First-principles data

## aqueous Ge-Si scission with HF as the etching species (GeHF2-SiH3 cluster for SiGe), 3 further explicit waters, etchant at 1 mol/L, direct path with no adduct
PBE0-D3(BJ)/SMD//B3LYP-D4 results
remark: this method missed its lab check; the change with temperature is unreliable; ωB97M-V's barriers for Ge and SiGe are far above those from measured etch rates
lg(k/s⁻¹) per bond from Eyring theory at 80 °C and c(etchant) = 1 mol/L: -15.3

## Si–Si bond cleavage by water in the Si cluster model Si(SiH3)2(OH)-SiH3 in the aqueous phase, 1 further explicit water, in pure water, direct path with no adduct
DLPNO-CCSD(T)/CBS//B3LYP-D4 plus ωB97M-V/SMD solvation results
remark: this method missed its lab check; the change with temperature is unreliable
log10 of the Eyring rate constant per bond (s⁻¹) in pure water at 80 °C: -9.9
log10 of the Eyring rate constant per bond (s⁻¹) in pure water at 160 °C: -7.0

## tin silicate model compound Si(OH)3-OSn(OH)3 undergoing Si–O cleavage by OH⁻ in aqueous medium, 3 further explicit waters, etchant at 1 mol/L, associative path
ωB97M-V/C-PCM//B3LYP-D4 results
remark: this method missed its lab check; the change with temperature is unreliable; the metal has fewer neighbors than in many solids, so may react far more easily than its film; the metal may hold too few waters; forms with a further bridge, which can be much lower, were left out
lg(k/s⁻¹) per bond from Eyring theory at 80 °C and c(etchant) = 1 mol/L: -2.3

## aqueous cleavage of the Si-N bond of Si(OPO(OH)2)(OH)2-NHSiH3 (a cluster model of nitride in phosphoric acid) by HF2⁻, 3 further explicit waters, etchant at 1 mol/L, associative path
LC-ωPBE-D3(BJ)/SMD//B3LYP-D4 results
remark: this method missed its lab check; the change with temperature is unreliable; ωB97M-V's Si-N barriers are far below those from measured etch rates
lg(k/s⁻¹) per bond from Eyring theory at 80 °C and c(etchant) = 1 mol/L: 8.7

## the aqueous cleavage of the Si-Ge bond of SiH(OH)2-GeH3 (a cluster model of SiGe) by F⁻, 3 further explicit waters, etchant at 1 mol/L, associative path
PBE0-D3(BJ)/SMD//B3LYP-D4 results
remark: this method missed its lab check; the change with temperature is unreliable; ωB97M-V's barriers for Ge and SiGe are far above those from measured etch rates
lg(k/s⁻¹) per bond from Eyring theory at 80 °C and c(etchant) = 1 mol/L: 4.4

## aqueous cleavage of the Si-O bond of Si(OH)-O at a corner of the cube Si8O12, whose other corners bear H (a cluster model of SiO2) by water, 3 further explicit waters, in pure water, associative path
r²SCAN-D4/SMD//B3LYP-D4 results
remark: this method missed its lab check; the change with temperature is unreliable
log10 of the Eyring rate constant per bond (s⁻¹) in pure water at 80 °C: -1.5
log10 of the Eyring rate constant per bond (s⁻¹) in pure water at 160 °C: -0.6

## reaction of SiH3-F with aqueous H3O⁺ that breaks the Si-F bond by acid hydrolysis, 3 further explicit waters, etchant at 1 mol/L, associative path
PBE0-D3(BJ)/SMD//B3LYP-D4 results
remark: this method missed its lab check; the change with temperature is unreliable; probably too high, as the hydronium must stay beside the bond
lg(k/s⁻¹) per bond from Eyring theory at 80 °C and c(etchant) = 1 mol/L: 1.3
lg(k/s⁻¹) per bond from Eyring theory at 160 °C and c(etchant) = 1 mol/L: 2.0

## aqueous cleavage of the Si-O bond of Si(OH)2-O in the ring Si(OH)2O(Si(OH)2O)3 (a cluster model of SiO2) by F⁻, 3 further explicit waters, etchant at 1 mol/L, associative path
LC-ωPBE-D3(BJ)/SMD//B3LYP-D4 results
remark: this method missed its lab check; the change with temperature is unreliable
lg(k/s⁻¹) per bond from Eyring theory at 80 °C and c(etchant) = 1 mol/L: 4.2